DFT results

DFT-HSE06 run on O-vacancy defect in low-density a-InGaZnO4 (5.24 g cm⁻³), average of all samples (remark: a learned potential made the glass; not checked against measurements) finished: long-range migration barrier from the deepest site (charge +2) = 1.71 eV